Simulation summary

sinoite (Si2N2O), Fe replacing Si (Fe_Si), ground-state structure at each charge state q
functional: HSE06
remark: the supercell may bias an open shell's anisotropy; not checked against measurements
defect level E(-1/-2) − E_v, hydrostatic strain with ΔV/V₀ = -1.5%: 4.696 eV
defect level E(-1/-2) − E_v, hydrostatic strain with ΔV/V₀ = +1.5%: 4.590 eV
(-1/-2) charge transition level above the VBM at -2% biaxial strain in the (001) plane: 4.785 eV
(-1/-2) charge transition level above the VBM at +2% biaxial strain in the (001) plane: 4.504 eV
ε(-1/-2) − E_VBM under [100] uniaxial stress at -1% strain: 4.687 eV
ε(-1/-2) − E_VBM under [100] uniaxial stress at +1% strain: 4.592 eV

Si, Os interstitial (Os_i), ground-state structure at each charge state q
functional: HSE06
defect level E(+2/+1) − E_v, hydrostatic strain with ΔV/V₀ = -1.5%: 0.011 eV
defect level E(+2/+1) − E_v, hydrostatic strain with ΔV/V₀ = +1.5%: 0.021 eV

diamond (C), substitutional Co (Co_C), ground-state structure at each charge state q
functional: HSE06
defect level E(+1/0) − E_v, hydrostatic strain with ΔV/V₀ = -1.5%: 1.904 eV
defect level E(+1/0) − E_v, hydrostatic strain with ΔV/V₀ = +1.5%: 1.855 eV
charge transition level ε(+1/0) relative to the VBM at -2% biaxial strain in the (001) plane, most favorable defect orientation: 1.645 eV
charge transition level ε(+1/0) relative to the VBM at +2% biaxial strain in the (001) plane, most favorable defect orientation: 1.447 eV
CTL (+1/0) from the valence band edge at -1% strain, [110] uniaxial loading, most favourable orientation: 1.794 eV
CTL (+1/0) from the valence band edge at +1% strain, [110] uniaxial loading, most favourable orientation: 1.697 eV

α-quartz GeO2, F-vacancy pair (F_O–V_Ge), ground-state structure at each charge state q
functional: HSE06
remark: the supercell may bias an open shell's anisotropy; its two charges lie on unlike sites or axes; not checked against measurements
defect level E(0/-1) − E_v, hydrostatic strain with ΔV/V₀ = -1.5%: 2.999 eV
defect level E(0/-1) − E_v, hydrostatic strain with ΔV/V₀ = +1.5%: 3.014 eV
(0/-1) charge transition level above the VBM at +2% biaxial strain in the (001) plane: 3.020 eV
CTL (0/-1) from the valence band edge at -1% strain, [100] uniaxial loading, most favourable orientation: 3.014 eV
CTL (0/-1) from the valence band edge at +1% strain, [100] uniaxial loading, most favourable orientation: 3.002 eV

monoclinic Ga2O3, C replacing O (C_O), ground-state structure at each charge state q
functional: HSE06
remark: the supercell may bias an open shell's anisotropy; not checked against measurements
defect level E(0/-1) − E_v, hydrostatic strain with ΔV/V₀ = -1.5%: 3.703 eV
defect level E(0/-1) − E_v, hydrostatic strain with ΔV/V₀ = +1.5%: 3.691 eV
(0/-1) charge transition level above the VBM at -2% biaxial strain in the (001) plane: 3.483 eV
(0/-1) charge transition level above the VBM at +2% biaxial strain in the (001) plane: 3.769 eV
ε(0/-1) − E_VBM under [100] uniaxial stress at -1% strain: 3.622 eV
ε(0/-1) − E_VBM under [100] uniaxial stress at +1% strain: 3.767 eV

4H-SiC (P63mc), W on Si's site, in its lowest form at each charge
functional: HSE06
remark: not checked against measurements
defect level E(+2/+1) − E_v, hydrostatic strain with ΔV/V₀ = -1.5%: 1.038 eV
defect level E(+2/+1) − E_v, hydrostatic strain with ΔV/V₀ = +1.5%: 0.997 eV
(+2/+1) charge transition level above the VBM at -2% biaxial strain in the (001) plane: 0.984 eV
(+2/+1) charge transition level above the VBM at +2% biaxial strain in the (001) plane: 0.889 eV
CTL (+2/+1) from the valence band edge at -1% strain, [100] uniaxial loading, most favourable orientation: 0.940 eV
CTL (+2/+1) from the valence band edge at +1% strain, [100] uniaxial loading, most favourable orientation: 0.960 eV

alpha-Al2O3, F-H pair (F_O–H_i), ground-state structure at each charge state q
functional: HSE06
remark: not checked against measurements
defect level E(0/-2) − E_v, hydrostatic strain with ΔV/V₀ = -1.5%: 7.859 eV
defect level E(0/-2) − E_v, hydrostatic strain with ΔV/V₀ = +1.5%: 7.638 eV
CTL (0/-2) from the valence band edge at -1% strain, [100] uniaxial loading, most favourable orientation: 7.751 eV
CTL (0/-2) from the valence band edge at +1% strain, [100] uniaxial loading, most favourable orientation: 7.633 eV

monoclinic HfO2 (P21/c), Si on Hf's site next to interstitial N, in its lowest form at each charge
functional: HSE06
remark: the supercell may bias an open shell's anisotropy; not checked against measurements
defect level E(+2/+1) − E_v, hydrostatic strain with ΔV/V₀ = -1.5%: 2.346 eV
defect level E(+2/+1) − E_v, hydrostatic strain with ΔV/V₀ = +1.5%: 2.381 eV
(+2/+1) charge transition level above the VBM at -2% biaxial strain in the (001) plane: 2.157 eV
ε(+2/+1) − E_VBM under [100] uniaxial stress at -1% strain: 2.465 eV
ε(+2/+1) − E_VBM under [100] uniaxial stress at +1% strain: 2.236 eV

ordered Hf0.5Zr0.5O2 (Pc), C-Si pair (C_O–Si_Hf), ordered alloy, lowest-energy configuration for each charge state
functional: HSE06
remark: the supercell may bias an open shell's anisotropy; its two charges lie on unlike sites or axes; a charge isn't stable at this strain; not checked against measurements
defect level E(+2/+1) − E_v, hydrostatic strain with ΔV/V₀ = -1.5%: 3.579 eV
(+2/+1) charge transition level above the VBM at -2% biaxial strain in the (001) plane: 3.771 eV

MgO, Cr replacing Mg (Cr_Mg), ground-state structure at each charge state q
functional: HSE06
remark: the supercell may bias an open shell's anisotropy; not checked against measurements
defect level E(+1/0) − E_v, hydrostatic strain with ΔV/V₀ = -1.5%: 4.542 eV
defect level E(+1/0) − E_v, hydrostatic strain with ΔV/V₀ = +1.5%: 4.420 eV
charge transition level ε(+1/0) relative to the VBM at -2% biaxial strain in the (001) plane, most favorable defect orientation: 4.394 eV
charge transition level ε(+1/0) relative to the VBM at +2% biaxial strain in the (001) plane, most favorable defect orientation: 4.267 eV
CTL (+1/0) from the valence band edge at -1% strain, [110] uniaxial loading, most favourable orientation: 4.439 eV
CTL (+1/0) from the valence band edge at +1% strain, [110] uniaxial loading, most favourable orientation: 4.389 eV

ZnO, N-H pair (N_O–H_i), ground-state structure at each charge state q
functional: HSE06
remark: not checked against measurements
defect level E(+1/0) − E_v, hydrostatic strain with ΔV/V₀ = -1.5%: 0.262 eV
defect level E(+1/0) − E_v, hydrostatic strain with ΔV/V₀ = +1.5%: 0.428 eV
(+1/0) charge transition level above the VBM at -2% biaxial strain in the (001) plane: 0.162 eV
(+1/0) charge transition level above the VBM at +2% biaxial strain in the (001) plane: 0.566 eV
CTL (+1/0) from the valence band edge at -1% strain, [100] uniaxial loading, most favourable orientation: 0.295 eV
CTL (+1/0) from the valence band edge at +1% strain, [100] uniaxial loading, most favourable orientation: 0.342 eV

α-quartz SiO2 (P3221), Ga replacing Si (Ga_Si), ground-state structure at each charge state q
functional: HSE06
remark: the supercell may bias an open shell's anisotropy; not checked against measurements
defect level E(0/-1) − E_v, hydrostatic strain with ΔV/V₀ = -1.5%: 1.383 eV
defect level E(0/-1) − E_v, hydrostatic strain with ΔV/V₀ = +1.5%: 1.380 eV
(0/-1) charge transition level above the VBM at -2% biaxial strain in the (001) plane: 1.380 eV
(0/-1) charge transition level above the VBM at +2% biaxial strain in the (001) plane: 1.373 eV
CTL (0/-1) from the valence band edge at -1% strain, [100] uniaxial loading, most favourable orientation: 1.381 eV
CTL (0/-1) from the valence band edge at +1% strain, [100] uniaxial loading, most favourable orientation: 1.372 eV

monoclinic ZrO2 (P21/c), Cl replacing O (Cl_O), ground-state structure at each charge state q
functional: HSE06
remark: the supercell may bias an open shell's anisotropy; not checked against measurements
defect level E(+1/0) − E_v, hydrostatic strain with ΔV/V₀ = -1.5%: 4.920 eV
defect level E(+1/0) − E_v, hydrostatic strain with ΔV/V₀ = +1.5%: 4.863 eV
(+1/0) charge transition level above the VBM at -2% biaxial strain in the (001) plane: 4.970 eV
(+1/0) charge transition level above the VBM at +2% biaxial strain in the (001) plane: 4.839 eV
ε(+1/0) − E_VBM under [100] uniaxial stress at -1% strain: 4.927 eV
ε(+1/0) − E_VBM under [100] uniaxial stress at +1% strain: 4.837 eV

β-Si3N4 (P63/m), Ge on N's site, in its lowest form at each charge
functional: HSE06
remark: its two charges lie on unlike sites or axes; not checked against measurements
defect level E(+3/+1) − E_v, hydrostatic strain with ΔV/V₀ = -1.5%: 0.752 eV
defect level E(+3/+1) − E_v, hydrostatic strain with ΔV/V₀ = +1.5%: 0.440 eV
(+3/+1) charge transition level above the VBM at -2% biaxial strain in the (001) plane: 1.005 eV
(+3/+1) charge transition level above the VBM at +2% biaxial strain in the (001) plane: 0.199 eV
CTL (+3/+1) from the valence band edge at -1% strain, [100] uniaxial loading, most favourable orientation: 0.676 eV
CTL (+3/+1) from the valence band edge at +1% strain, [100] uniaxial loading, most favourable orientation: 0.555 eV

GaN, O interstitial (O_i), ground-state structure at each charge state q
functional: HSE06
remark: not checked against measurements
defect level E(0/-2) − E_v, hydrostatic strain with ΔV/V₀ = -1.5%: 2.826 eV
defect level E(0/-2) − E_v, hydrostatic strain with ΔV/V₀ = +1.5%: 2.819 eV
(0/-2) charge transition level above the VBM at -2% biaxial strain in the (001) plane: 2.864 eV
(0/-2) charge transition level above the VBM at +2% biaxial strain in the (001) plane: 2.759 eV
CTL (0/-2) from the valence band edge at -1% strain, [100] uniaxial loading, most favourable orientation: 2.808 eV
CTL (0/-2) from the valence band edge at +1% strain, [100] uniaxial loading, most favourable orientation: 2.799 eV

InGaZnO4 (P2/m), vacancy of In, with its cations ordered, in its lowest form at each charge
functional: HSE06
remark: the supercell may bias an open shell's anisotropy; not checked against measurements
defect level E(-2/-3) − E_v, hydrostatic strain with ΔV/V₀ = -1.5%: 1.490 eV
defect level E(-2/-3) − E_v, hydrostatic strain with ΔV/V₀ = +1.5%: 1.500 eV
(-2/-3) charge transition level above the VBM at +2% biaxial strain in the (001) plane: 1.434 eV
ε(-2/-3) − E_VBM under [100] uniaxial stress at -1% strain: 1.509 eV
ε(-2/-3) − E_VBM under [100] uniaxial stress at +1% strain: 1.481 eV

HfSiO4 (I41/amd), F on O's site next to a vacancy of O, in its lowest form at each charge
functional: HSE06
remark: its two charges lie on unlike sites or axes; not checked against measurements
defect level E(+1/-1) − E_v, hydrostatic strain with ΔV/V₀ = -1.5%: 5.648 eV
defect level E(+1/-1) − E_v, hydrostatic strain with ΔV/V₀ = +1.5%: 5.589 eV
(+1/-1) charge transition level above the VBM at -2% biaxial strain in the (001) plane: 5.700 eV
(+1/-1) charge transition level above the VBM at +2% biaxial strain in the (001) plane: 5.519 eV
CTL (+1/-1) from the valence band edge at -1% strain, [100] uniaxial loading, most favourable orientation: 5.650 eV
CTL (+1/-1) from the valence band edge at +1% strain, [100] uniaxial loading, most favourable orientation: 5.604 eV

cubic Sc2O3 (Ia-3), F-vacancy pair (F_O–V_O), ground-state structure at each charge state q
functional: HSE06
remark: the supercell may bias an open shell's anisotropy; its two charges lie on unlike sites or axes; not checked against measurements
defect level E(+1/0) − E_v, hydrostatic strain with ΔV/V₀ = -1.5%: 5.100 eV
defect level E(+1/0) − E_v, hydrostatic strain with ΔV/V₀ = +1.5%: 5.050 eV
charge transition level ε(+1/0) relative to the VBM at -2% biaxial strain in the (001) plane, most favorable defect orientation: 5.010 eV
charge transition level ε(+1/0) relative to the VBM at +2% biaxial strain in the (001) plane, most favorable defect orientation: 4.916 eV
CTL (+1/0) from the valence band edge at -1% strain, [110] uniaxial loading, most favourable orientation: 5.051 eV
CTL (+1/0) from the valence band edge at +1% strain, [110] uniaxial loading, most favourable orientation: 5.047 eV

BN (F-43m), O on N's site next to a vacancy of N, in its lowest form at each charge
functional: HSE06
remark: the pair may not be bound; not checked against measurements
defect level E(+2/0) − E_v, hydrostatic strain with ΔV/V₀ = -1.5%: 3.019 eV
defect level E(+2/0) − E_v, hydrostatic strain with ΔV/V₀ = +1.5%: 3.059 eV
charge transition level ε(+2/0) relative to the VBM at -2% biaxial strain in the (001) plane, most favorable defect orientation: 2.823 eV
charge transition level ε(+2/0) relative to the VBM at +2% biaxial strain in the (001) plane, most favorable defect orientation: 2.871 eV
CTL (+2/0) from the valence band edge at -1% strain, [110] uniaxial loading, most favourable orientation: 2.910 eV
CTL (+2/0) from the valence band edge at +1% strain, [110] uniaxial loading, most favourable orientation: 2.922 eV

AlN, B-vacancy pair (B_Al–V_N), ground-state structure at each charge state q
functional: HSE06
remark: not checked against measurements
defect level E(+1/0) − E_v, hydrostatic strain with ΔV/V₀ = -1.5%: 4.622 eV
defect level E(+1/0) − E_v, hydrostatic strain with ΔV/V₀ = +1.5%: 4.632 eV
(+1/0) charge transition level above the VBM at -2% biaxial strain in the (001) plane: 4.726 eV
CTL (+1/0) from the valence band edge at -1% strain, [100] uniaxial loading, most favourable orientation: 4.654 eV
CTL (+1/0) from the valence band edge at +1% strain, [100] uniaxial loading, most favourable orientation: 4.594 eV

alpha-BeO, H-H pair (H_i–H_i), ground-state structure at each charge state q
functional: HSE06
remark: the pair may not be bound; not checked against measurements
defect level E(+2/0) − E_v, hydrostatic strain with ΔV/V₀ = -1.5%: 3.947 eV
defect level E(+2/0) − E_v, hydrostatic strain with ΔV/V₀ = +1.5%: 3.996 eV
(+2/0) charge transition level above the VBM at -2% biaxial strain in the (001) plane: 3.942 eV
(+2/0) charge transition level above the VBM at +2% biaxial strain in the (001) plane: 3.889 eV
CTL (+2/0) from the valence band edge at -1% strain, [100] uniaxial loading, most favourable orientation: 3.974 eV
CTL (+2/0) from the valence band edge at +1% strain, [100] uniaxial loading, most favourable orientation: 3.959 eV